Within PBEsol on HSE06 geometries, a V$_{\mathrm{N}}$ center in cubic boron nitride in F-43m (charge 0, spin 1/2, about D2d symmetry, nucleus: B with 4 N at 1.56 Å, 2.48 Å from the atom with the most spin, mean of 4 alike) is found to have a ¹¹B Fermi contact term A$_{iso}$ of 7.02 MHz, a b(¹¹B) (A∥ = a + 2b) of 0.82 MHz, a ¹¹B quadrupolar coupling constant C$_Q$ of 0.01 MHz and a N↑ − N↓ in the atom's Voronoi cell of 0.007 electrons.